ωB97M-V/SMD//B3LYP-D4 run on Si-O bond breaking by HF2⁻(aq) in SiO2 modeled as a Si(OSiH3)2(OCH3)-OSiH3 cluster, explicit solvation by 3 further H2O, 1 mol dm⁻³ etchant, by an associative mechanism (remark: this method missed its lab check) finished: Gibbs free energy of activation ΔG‡ at 25 °C for the greatest climb from the reactants or any previously reached minimum = 55.8 kJ mol⁻¹, log10 of the Eyring rate constant per bond (s⁻¹) at 25 °C and 1 M etchant = 3.0, log k2 (Eyring, per bond, k2 in M⁻¹ s⁻¹, 25 °C, infinite dilution) = 3.0
DD-PBE0 run on N on O's site in amorphous InGaZnO4 of low density (4.75 g/cm³), at an O site originally bonded to Ga at 1.86 Å, Zn at 1.96 Å, Zn at 2.00 Å, Zn at 2.07 Å (remark: a learned potential made the glass; not checked against measurements, and a related check on crystals missed; a single hole may be bound too weakly; one site in one model) finished: defect correlation energy U_eff = 0.33 eV
RPBE//PBE0-D3(BJ) run on the gas-phase reaction CF2CO → CF2 + CO (remark: not checked against measurements) finished: ΔH_298K of reaction = 31.3 kJ mol⁻¹
B2GP-PLYP-D3(BJ)//ωB97X-D3(BJ) run on gas-phase dissociative ionization e⁻ + Mg(OEt)2 → Mg(OEt) + OEt⁺ (rearranged) + 2 e⁻ (remark: not checked against measurements) finished: thermodynamic threshold energy at 0 K = 10.30 eV
B2GP-PLYP-D3(BJ)//ωB97X-D3(BJ) run on reaction PtH(g) + e⁻ → Pt⁺(g) + H⁻(g) + e⁻ (remark: not checked against measurements) finished: thermodynamic threshold energy at 0 K = 11.79 eV
harmonic transition-state theory on optB88-vdW//rev-vdW-DF2 run on conversion of the ring species cyclo[CCH(O)CHCHCHCH2]* to cyclo[CCH(O)CHCHCHCH]* with release of H* onto Rh(211) (remark: the same calculation in rev-vdW-DF2 missed its lab check on barriers) finished: log10 of the forward rate constant in s⁻¹ at 200 °C = 6.4, log10 of the forward rate constant in s⁻¹ at 300 °C = 7.6, log10 of the forward rate constant in s⁻¹ at 400 °C = 8.5, log10 of the reverse rate coefficient in s⁻¹ per surface site at 300 °C, for unit coverages of the reacting species = 4.1
r²SCAN run on phosphorus at the Σ9 (221)[1-10] symmetric tilt grain boundary in bcc molybdenum, 1 solute atom per 0.89 nm² (remark: only its sign was checked against measurements) finished: change in Griffith work of interfacial separation per solute atom (Rice-Wang, negative if embrittling), solute at the energetically preferred site on either fracture surface = -0.53 eV, work of separation with solute minus that without, per area (solute at the most stable site of either fracture surface) = -0.10 J/m²
DD-r²SCAN run on tetragonal rutile SnO2, complex of a substitutional aluminum impurity at the tin site and an oxygen-site vacancy, most stable geometry for each charge state (remark: the supercell may bias an open shell's anisotropy; not checked against measurements) finished: lowest principal elastic dipole moment at charge +2 and EF = Ev (positive sign: defect expands the lattice) = -22.5 eV, intermediate principal value of the force dipole tensor (elastic dipole, positive for dilation of the crystal) in the +2 charge state, EF at the valence band top = -6.3 eV, highest principal component of the elastic dipole tensor, P_max (charge state +2, Fermi level at the valence band maximum, positive for expansion of the host) = 8.9 eV
B2GP-PLYP-D3(BJ)//ωB97X-D3(BJ) run on gaseous (CH2SiCl2)2, name: 1,1,3,3-tetrachloro-1,3-disilacyclobutane finished: vertical ionization energy = 10.22 eV, IE_ad = 9.70 eV, EA_adiab = 0.56 eV
HSE06 on r²SCAN geometries run on indium zinc oxide (amorphous, 1 In per 5 Zn), O atom (bonded to 1 In and 3 Zn; 3.93 Å from the defect) at an O vacancy (charge +2; the missing O was bonded to 4 Zn; nearest metals Zn at 2.1 Å, Zn at 2.5 Å, Zn at 2.6 Å, Zn at 2.7 Å and Zn at 3.7 Å) (remark: such values missed their lab check; a learned potential made the glass; includes a lasting rearrangement of the glass) finished: nuclear quadrupole coupling constant C_Q of ¹⁷O = 5.91 MHz
scalar-relativistic PBE0 run on an isolated pair of neutral Ga and Tl atoms, lowest electronic state found, relative to the separate atoms (remark: not checked against measurements) finished: V(r = 0.35 Å) = 8699.9 eV, V(r = 0.4 Å) = 5981.6 eV, V(r = 0.45 Å) = 4230.9 eV, V(r = 0.5 Å) = 3029.6 eV, V(r = 0.6 Å) = 1594.9 eV, V(r = 0.7 Å) = 898.4 eV
r²SCAN on r²SCAN+rVV10 geometries run on F-terminated amorphous Al2O3 (7.2 F nm⁻²), Ta atom (bonded to 5 Cl, and to O of the surface) of intact adsorbed TaCl5, coverage = 0.90/nm2 (remark: one small patch, and a learned potential made the glass; the surface is metastable, as it has a lower form; a bond of the surface opens) finished: ground-state Bader charge of Ta = 2.59 e, Q_Bader of Ta (final state, incl. core-hole charge) = 2.35 e, change in adsorbate Bader electron population from the ground state to the core-hole state (overestimates electron transfer) = 0.31
r²SCAN+rVV10 run on clean AlN(10-10) surface after uptake of 13.0 Cl atoms/nm², lateral cell area of 0.93 nm² (remark: a rebuilt layer, which a real surface needn't reach) finished: Ev of the slab's upper half relative to E_vac = -7.50 eV, LUMO level of the upper half of the slab relative to vacuum = -4.70 eV
r²SCAN ΔSCF on r²SCAN+rVV10 geometries run on bare W(110), surface W atom (bonded to H and 10 W, and to Si of the adsorbate; level with the adsorbate-free surface's top heavy atom) beside reacted SiH2Cl2 (split into SiH2 (on W) and 2 × Cl (on W)), coverage 0.88 per nm² (remark: its lab check passed, but had no case like this; other products may be lower) finished: W 4f7/2 core-electron binding energy (CEBE) from EF on a scale anchored to one measured line = 31.10 eV, W 4f7/2 binding energy shift relative to the substrate peak = -0.29 eV, W 4f7/2 initial-state shift vs. the substrate line = -0.24 eV, core-hole screening contribution to the W 4f7/2 BE shift relative to the substrate signal = -0.05 eV
GGA-PBEsol run on wurtzite GaN (P63mc), interstitial Cr, in the lowest form on its migration path (remark: not checked against measurements) finished: relaxation volume in charge state +3 with the Fermi level at the valence band maximum = 12.6 Å³, defect relaxation volume in charge state +3 at EF = E_CBM = 29.4 Å³
LDA on r²SCAN+rVV10 geometries run on free-standing (010) slab of nonpolar orthorhombic (Pbcn) HfO2 with 2 cation layers, indices defined for lattice constants 4.9, 5.7, 5.2 Å, nothing adsorbed (remark: not checked against measurements) finished: γ_surf (mean of both faces) = 1.57 J/m², total energy relative to the bulk m-phase (P21/c) = 1430.7 meV per cation, energy of the parent bulk crystal relative to the bulk monoclinic (P21/c) phase = 184.9 meV per cation, vacuum-level difference ΔE_vac between the two sides (absolute value) = 0.00 eV
r²SCAN+rVV10 run on Co(0001) at a terrace loading of 4.8 Br/nm², etch step *CoBr + *Br → CoBr2(g) (the Co is an adatom, and takes Br from the terrace), lateral cell area of 0.84 nm² (remark: not checked against measurements; the open-shell product is less sure) finished: max_(i<j) (Ej − Ei) along the reaction path, including desorption = 3.01 eV
r²SCAN run on 4H-SiC, migration of the argon interstitial, path: the lowest for long-range travel within one plane, charge 0 (remark: not checked against measurements) finished: lowest eigenvalue of the saddle-point elastic dipole tensor relative to the orientation-averaged ground state (positive for lattice expansion) = -2.6 eV, middle principal value of the elastic dipole difference between the transition state and the orientational average of the ground state, positive for expansion = 3.3 eV, max. principal value of the migration dipole tensor, transition state minus orientational average of the ground state (> 0 for expansion) = 10.0 eV
LDA run on rutile TiO2 with 2 Nd for Ti and 1 O vacancy in 16 formula units, lowest arrangement found, stress-free, space group P1, the ideal rutile cell's axes a ≤ b (remark: not checked against measurements; the rutile cell is partly reconstructed; the rutile cell can't hold a distortion that may lower it) finished: length of lattice vector a = 4.573 angstrom, cell length b = 4.657 angstrom, unit cell parameter c = 3.052 angstrom, V/f.u. = 32.45 Å³, largest cell-angle deviation Δθ_max from 90° = 3.3 degrees
LAK + Landauer transport run on the L12 Al3Sc(111) / about 10 Å of melt-quenched TaN / L12 Al3Sc(111) junction, the lowest in energy of 3 small samples, listed from the bottom up, close-packed rows parallel, the two leads twinned (remark: the same calculation in r2SCAN missed its lab check on sharp joins of pure metals; a learned potential made the glass; the film has reacted with the leads) finished: area-normalized resistance = 7.15 fΩ m², R̄ = 79.4 %, G/A (Landauer) = 0.1111 ×10¹⁵ S/m²
CCSD(T)//ωB97X-D3(BJ) run on gas-phase dissociative electron attachment e⁻ + SbMe2 → SbMe⁻ + CH3 (remark: not checked against measurements) finished: thermodynamic threshold energy at 0 K = 1.21 eV
r²SCAN+rVV10 run on initially bare Si0.5Ge0.5(100), with buckled dimers (p(2×2)), after adsorbing 0.8 HF per nm², reaction HF(g) → HF(surface, split or whole), lateral cell area of 1.23 nm² (remark: this method missed its lab check on metals; one random arrangement of the alloy) finished: avg. reaction energy, zero to current coverage = -2.62 eV
optB88-vdW//r²SCAN+rVV10 run on amorphous TiO2 with 4.1 OH per nm², reaction C6H6N* + H2O → aniline + OH* at a full inhibitor layer of aniline (bound by aniline + OH* → C6H6N* + H2O; 2.7 per nm²), 1.46 nm² cell (remark: r2SCAN+rVV10 missed its lab check on layers' densities and losses; a lower path may exist; one patch of a glass that a learned potential made) finished: surface reaction barrier starting from the adsorbed state = 0.52 eV, transition-state energy relative to the separated reactants = -0.16 eV
PBE0-D3(BJ)//ωB97X-D3(BJ) run on reactant complex of the gas-phase abstraction Ru(CH2CHCHCH2)(PhEt) + H → Ru(cyclo[C(CH2CH2)CHCHCHCHCH])(CH2CHCHCH2) + H2, doublet; PhEt: ethylbenzene (remark: not checked against measurements) finished: enthalpy minus the summed enthalpies of the isolated reactants, all at 298 K = -80.8 kJ mol⁻¹
RPBE run on Zr adatom on ZrAl(111) (CrB-type, Al/Zr-terminated), most stable termination, unreconstructed (remark: not checked against measurements; uses lower magnetic states in which it wasn't relaxed) finished: effective formation energy E_f,eff at T = 300 °C, referenced to the stoichiometric bulk = 1.11 eV
transition-state theory on r²SCAN+rVV10 run on a single Mo adatom at a B step (with a triangular microfacet) of Au(111) (remark: this method missed its lab check on barriers; the adatom is metastable, as it's lower once it enters or rearranges the surface) finished: hop frequency per pathway for crossing the descending step at 25 °C = 270000 s⁻¹, hop frequency per pathway for crossing the descending step at 100 °C = 6.3e+06 s⁻¹, hop frequency per pathway for crossing the descending step at 250 °C = 2.3e+08 s⁻¹, hop frequency per pathway for crossing the descending step at 400 °C = 1.7e+09 s⁻¹
rev-vdW-DF2 run on CCHCHC(O)CHC(ads) → CHCHC(ads) + CCHCO(ads) on Ru(10-15) finished: length of the breaking C-C bond at the TS = 1.92 angstrom, magnitude of the TS imaginary frequency with the slab atoms held fixed = 439 cm⁻¹, Q_ads^TS (Bader, net) = -1.56 e, zero-point energy contribution to the forward activation barrier = -0.09 eV
CCSD(T)//ωB97X-D3(BJ) run on gas-phase dissociative electron attachment e⁻ + AlCl(NMe3) → Al(NMe3) + Cl⁻ (remark: not checked against measurements) finished: thermodynamic threshold energy at 0 K = 1.64 eV
r²SCAN ΔSCF on r²SCAN+rVV10 geometries run on uncovered (111) face of CoSi2 with a terminal silicon–cobalt–silicon trilayer, surface Co atom (bonded to 7 Si, and to Ti of the adsorbate; 0.6 Å below the adsorbate-free surface's top heavy atom) beside intact adsorbed Ti(NMe2)4, coverage = 0.91/nm2 (remark: its lab check passed, but had no case like this; its calibration, in a metal, may not carry over) finished: Co 2p3/2 core-electron binding energy (CEBE) from EF on a scale anchored to one measured line = 778.35 eV
PBE0-D3(BJ)//ωB97X-D3(BJ) run on gas-phase dissociative electron attachment e⁻ + tBuSH → (CH3)2CSH⁻ + CH3, parent molecule: tert-butanethiol (remark: not checked against measurements) finished: thermodynamic threshold energy at 0 K = 2.86 eV
r²SCAN run on P-doped wurtzite Al0.67Sc0.33N (2.08% anion substitution), 0 GPa, Al32Sc16PN47 quasirandom supercell, single configuration (remark: the same calculation in r2SCAN+rVV10 missed its lab check) finished: electromechanical coupling factor kt² = 17.8 %
optB88-vdW//rev-vdW-DF2 run on RhI3 (C2/m) (remark: not checked against measurements) finished: formation energy from the elements (from solid Rh and I₂ gas) = -0.62 eV/atom